Cs3KHBr5 (P4mm) by r²SCAN+rVV10 -> magnetic moment 0.00 μB per atom
AcRu2Si2 (I4/mmm) by r2SCAN -> magnetic moment 0.00 μB per atom
Tc2O5F4 (P-1) by r²SCAN+rVV10 -> magnetic moment 0.00 μB per atom
SrHg3 (P63/mmc) by r²SCAN+rVV10 -> magnetic moment 0.00 μB per atom
Y4HgCl12 (C2/m) by r²SCAN+rVV10 -> magnetic moment 0.00 μB per atom
VReO6 (I4) by r2SCAN -> magnetic moment 0.00 μB per atom
K2Zn3SnAs4 (Cm) by r²SCAN+rVV10 -> magnetic moment 0.00 μB per atom
(HF)2(NOF3) (Pm) by optB86b-vdW -> magnetic moment 0.00 μB per atom
Mo2CClF (P3m1) by vdW-DF-cx -> magnetic moment 0.00 μB per atom
RbMgPS4 (I-4) by r²SCAN+rVV10 -> magnetic moment 0.00 μB per atom
Cd3Se2Br2 (Pmc21) by r²SCAN+rVV10 -> magnetic moment 0.00 μB per atom
BaPb2P2 (R-3m) by r2SCAN -> magnetic moment 0.00 μB per atom
CdZn2PBr3 (Pm) by r²SCAN+rVV10 -> magnetic moment 0.00 μB per atom
NaIr2Si2 (I4/mmm) by PBEsol -> magnetic moment 0.00 μB per atom
Ruddlesden-Popper SrLa2Al2O7 (I4/mmm) by r2SCAN -> magnetic moment 0.00 μB per atom
LiMnTe2 (P4/mmm) by r2SCAN -> magnetic moment 1.01 μB per atom
RbHgAs (Cmcm) by r2SCAN -> magnetic moment 0.00 μB per atom
TlCu4Te4 (C2/m) by r²SCAN+rVV10 -> magnetic moment 0.00 μB per atom
Sc2PtAuSb2 (P-4m2) by r2SCAN -> magnetic moment 0.00 μB per atom
Ti2Be2InC2 (R-3m) by r2SCAN -> magnetic moment 0.00 μB per atom
Zr3F11 (C2) by r2SCAN -> magnetic moment 0.07 μB per atom
SnMoO4 (I41/a) by r2SCAN -> magnetic moment 0.00 μB per atom
Si2ON2 (Cc) by r2SCAN -> magnetic moment 0.00 μB per atom
KN3 (P2/m) by r2SCAN -> magnetic moment 0.00 μB per atom